First-principles data

formula  symmetry  system  functional  remark  result
ordered Hf0.5Zr0.5O2  P-1  Zr-site K (K_Zr), ordered alloy  r2SCAN meta-GGA  -  unpaired electron count at charge -1 0.0; unpaired electron count at charge -2 1; unpaired electron count at charge -3 0.0
amorphous SiO2 with a surface OH density of 4.1 nm⁻²  -  band of the C-C stretch of CH bonded to two C and Hf (the lower in wavenumber of 2 such; one mode per cell) at the reacting site before the step O-H* + O-Hf(C5H5)(NMe2)2* → (O)2Hf(C5H5)(NMe2)* + HNMe2 (earlier: HfCp(NMe2)3 binds at O-H and loses NMe2 as HNMe2), 1.5 nm² per periodic cell  r2SCAN+rVV10  such values missed their lab check in r2SCAN+rVV10; one small patch, and a learned potential made the glass  harmonic frequency 1147 cm^-1; harmonic frequency with H replaced by D 1088 cm^-1
gaseous MgH(NEtMe)  -  name: (ethylmethylamido)hydridomagnesium  binary-encounter-Bethe (BEB) theory on G0W0 levels//ωB97X-D3(BJ)  this method missed its lab check  peak electron-impact TICS 15.2 Å²
Si(111), with one H on each top Si atom  -  one impact of a neutral 25 eV Ar atom, incident along the normal, aimed at a point 0.1 Å from the highest Si atom, on a line that passes 0.10 Å from H 1.5 Å above the top and 0.10 Å from Si at the top, slab at 0 K, depths below the host's highest atom, negative above it  r2SCAN molecular dynamics  one trajectory, not a mean  slab kinetic energy at 35.1 fs 6.47 eV; slab kinetic energy at 46.7 fs 12.00 eV; slab kinetic energy at 112.8 fs 4.30 eV; slab kinetic energy at 195.2 fs 3.03 eV; slab kinetic energy at 273.1 fs 2.24 eV; slab kinetic energy at 308.8 fs 2.04 eV
HCN* → CH* + N* on the Al-terminated D0₂₃ ZrAl3(110) surface  -  -  harmonic transition-state theory on optB88-vdW//rev-vdW-DF2  the same calculation in rev-vdW-DF2 missed its lab check on barriers  log10(k1/s⁻¹), forward step, T = 200 °C 7.8; log10(k1/s⁻¹), forward step, T = 300 °C 8.8; log10(k1/s⁻¹), forward step, T = 400 °C 9.4; log₁₀(k_−1/s⁻¹), reverse step, per site with θ = 1 for each reacting adsorbate, T = 300 °C -0.9; log₁₀ of the surface reaction probability per collision from the gas phase at 300 °C 0.0
a Ge dangling bond (backed by two Si and one Ge) near the interface of SiO2 on relaxed Si0.75Ge0.25(001)  -  0.9 Å into the Si0.75Ge0.25 from interface 1, total charge 0, reaction: Ge• + HCl → Ge-Cl + H  r2SCAN+rVV10  one path at one site in one model; an end point may not be fully relaxed; not checked against measurements  reaction energy at infinite separation of reactants and products 0.93 eV
α-Al2O3  -  Mg–Si defect pair (Mg_Al–Si_Al), charge -1, spin 1/2, about C1 symmetry, nucleus: Mg with 6 O at 1.94 to 2.09 Å, part of the defect, 3.11 Å from the atom with the most spin  r2SCAN on HSE06 geometries  this charge is never the stable one; the isotropic part lacks core polarization  isotropic HFCC of magnesium-25 -0.30 MHz; ²⁵Mg axial hyperfine parameter b (A∥ = a + 2b) -0.09 MHz
ruthenium (0001) bearing a complete H adlayer in the fcc positions  -  C atom (in a molecule with no bond to the surface; bonded to 2 H and 2 C; one of 2 alike) of intact adsorbed trimethyl(pyrrolidino)silane, coverage 0.99 × 10¹⁴ cm⁻²  r2SCAN ΔSCF on r2SCAN+rVV10 geometries  not checked against measurements  core-level C 1s binding-energy shift (relative to C bonded to 2 H and 2 C in gaseous SiMe3(NC4H8), after adding the adsorbate-free surface's work function) -1.10 eV; initial-state part of the C 1s shift (relative to C bonded to 2 H and 2 C in gaseous SiMe3(NC4H8), after adding the adsorbate-free surface's work function) 0.48 eV; final-state (screening) part of the C 1s shift (relative to C bonded to 2 H and 2 C in gaseous SiMe3(NC4H8), after adding the adsorbate-free surface's work function) -1.58 eV
first transition state in the aqueous cleavage of the Ti-N bond of Ti(OOH)(OH)2-NHTi(OH)3 (a cluster model of titanium nitride in peroxide) by HF  -  3 further explicit waters, etchant at 1 mol/L, a path on which the metal first binds the new group; at this point: Ti-F forms  ωB97M-V/SMD//B3LYP-D4  -  Ti–N(leaving group) Wiberg bond index 0.54; IAO charge on the central Ti atom 1.47 e; partial charge on the leaving nitrogen from intrinsic atomic orbital analysis -0.93 e; Wiberg bond order (WBO) of the forming titanium–fluorine bond 0.08
Ga-Zn-O in the amorphous phase (Ga:Zn at. ratio 1:1)  -  Ga atom (bonded to 4 O; 3.36 Å from the defect) at an O vacancy holding two H (charge +2; as one H on metal and a hydroxyl; the missing O was bonded to 2 Ga and 1 Zn; nearest metals Ga at 1.5 Å, Zn at 2.4 Å, Ga at 2.5 Å, Zn at 3.1 Å and Zn at 3.3 Å)  r2SCAN meta-GGA  not checked against measurements; a learned potential made the glass; without the cell's charged background, about 0.2 eV higher per unit of positive charge; with the core hole its sign may differ  initial-state Ga 1s core-level binding energy shift relative to the Ga average in the defect-free film 0.00 eV; ΔEB(Ga 1s, initial state) with respect to the same site in the defect-free cell -0.12 eV
β-Si3N4  -  Si–Ti defect pair (Si_N–Ti_Si), charge +2, Cs symmetry, local vibrational mode: the highest of 2, mainly a stretch of N-Si  RPBE at r2SCAN's lattice  the ground state's spin is unsure; may lie within the host's longitudinal optical band  harmonic vibrational frequency 1131 cm^-1
the gas-phase dissociation Ge(OH)(iPr-amd) → Ge(OH) + iPr-amd  -  iPr-amd: N,N'-diisopropylacetamidinato  r2SCAN-D4//ωB97X-D3(BJ)  not checked against measurements  bond dissociation energy (BDE) at 0 K 3.60 eV
Si_2Ge≡Ge• dangling bond with added H, near the SiO2/relaxed Si0.5Ge0.5(001) interface  -  Si0.5Ge0.5 side of interface 2, d = 0.6 Å  r2SCAN meta-GGA  one site in one model; a lower structure may be missing; the same calculation in HSE06 missed its lab check  passivation reaction energy relative to H2 molecules, with the Fermi level at Si0.5Ge0.5 midgap (negative if exothermic) -0.82 eV
hydroxylated (0001) face of wurtzite-phase ZnO with bridging OH at an areal density of 5.6 nm⁻²  -  band of the bend of OH bonded to three Zn (the lower in wavenumber of 2 such; one mode per cell) at the reacting site before the step O-H* + HfCl4 → O-HfCl3* + HCl, 1.1 nm² per periodic cell  GGA-PBEsol  not checked against measurements; the slab has an unscreened polarization field; less sure, as it couples to atoms that were held; rough, from few k-points  IR intensity per cell summed over both in-plane directions 400 km/mol
MgO  Fm-3m  Mg-site Zn (Zn_Mg), charge +1, spin 1/2, about D2h symmetry, nucleus: O with 6 Mg at 2.08 to 2.12 Å, 3.0 Å from the atom with the most spin, mean of 4 alike  HSE06 hybrid DFT  -  oxygen-17 hyperfine interaction tensor eigenvalue closest to zero 1.16 MHz; ¹⁷O A-tensor eigenvalue of intermediate magnitude 1.18 MHz; ¹⁷O HFC principal value Aii (greatest in magnitude) -4.11 MHz; core-polarization contribution to the ¹⁷O isotropic hyperfine coupling constant 1.40 MHz
La2O3 with an amorphous structure  -  reaction La-O + CH3OH → La-OCH3 + H-O of one molecule with one La-O bond, one typical site: 2.48 Å bond, attacked La with 7 O neighbors, leaving O with 4 La neighbors, angles to the bond 93°, 98° and 103°  PBE0-D3(BJ) on r2SCAN+rVV10 geometries  a learned potential made the glass; the molecule falls apart with no barrier; the attacked bond doesn't fully break  calculated band gap Eg of the simulation cell (Γ point, product) 5.33 eV
In-Zn-O in the amorphous phase (In:Zn at. ratio 1:2)  -  O atom (bonded to 1 In and 3 Zn; 2.75 Å from the defect) at an O vacancy (charge +2; the missing O was bonded to 2 In and 2 Zn; nearest metals In at 2.2 Å, Zn at 2.2 Å, In at 2.3 Å, Zn at 2.8 Å and Zn at 3.4 Å)  r2SCAN meta-GGA  not checked against measurements; a learned potential made the glass; without the cell's charged background, about 0.2 eV higher per unit of positive charge; with the core hole its sign may differ  initial-state O 1s core-level binding energy shift relative to the O average in the defect-free film 0.55 eV; ΔEB(O 1s, initial state) with respect to the same site in the defect-free cell 0.14 eV
InGaZnO4  P2/m  Ga-site Au (Au_Ga), Ga and Zn ordered in rows, charge -1, spin 1/2, about Cs symmetry, nucleus: O with 2 Zn at 1.90 Å, 1 Ga at 1.94 Å and 1 Au at 2.35 Å, 2.35 Å from the atom with the most spin  r2SCAN on HSE06 geometries  -  CQ(¹⁷O) 0.66 MHz; N↑ − N↓ in the atom's Voronoi cell 0.066 electrons
NH/TiN(111) (1 ML, bulk-continuation N sites)  -  adsorbed product of the step N-H* + InMe3 → N-InMe2* + CH4, coverage 1.08 × 10¹⁴ cm⁻²  r2SCAN on r2SCAN+rVV10 geometries  an idealized termination; the product may have lower forms  work function Φ of the adsorbate/substrate system 3.08 eV
a free-standing (0001) film of 7 cation layers cut from wurtzite (P63mc) AlN  -  2×2 cell, with 3 × (OH⁻ added on the positive face and H⁺ added on the negative face), doped with 1 Ga for Al per 33 Å² cell, dopants in the outermost cation layer at the polarization's negative face  r2SCAN+rVV10  this method missed its lab check  segregation energy of Ga from the film's middle, negative if favorable -0.051 eV per Ga
In-Ga-O in the amorphous phase (In:Ga at. ratio 1:5)  -  O atom (bonded to 3 Ga at 1.84 to 1.92 Å), pristine structure from quench run 3  LAK on r2SCAN geometries  such values missed their lab check; a learned potential made the glass  electric quadrupole coupling constant C_Q of the O-17 nucleus 6.76 MHz
amorphous phase of In-Ga-Zn-O with 2:1:1 cation stoichiometry  -  In atom (bonded to 6 O; 3.84 Å from the defect) at an O vacancy with one H 2.6 Å away (charge -1; as H on metal; the missing O was bonded to 3 In; the metals nearest to the vacant site are In at 1.7 Å, In at 1.8 Å, In at 2.3 Å, In at 3.1 Å and Ga at 3.4 Å)  HSE06 on r2SCAN geometries  such values missed their lab check, which had only other elements; a learned potential made the glass; it may ionize in a larger cell; metals trap two of the electrons, and in HSE06 such forms are almost never as stable as charge +1  ¹¹⁵In NMR quadrupolar coupling parameter C_Q 125 MHz
InP  F-43m  C on In's site at the P core of the 90° Shockley partial, Burgers vector 1/6⟨112⟩, line along ⟨110⟩, glide plane (111), core structure: glide set, with the double-period reconstruction, one defect per 16.7 Å of line  r2SCAN meta-GGA  not checked against measurements  +1/0 charge-state transition energy in the bulk crystal, away from the dislocation, referenced to the bulk valence band edge 0.73 eV
stibnite Sb2S3  Pnma  interstitial C, with the pure elements as reservoirs  rev-vdW-DF2 with HSE06 band edges  a lower state may be missing; not checked against measurements  formation energy (EF = Eg/2) 2.84 eV; favoured charge state with the Fermi energy at the middle of the band gap 2 e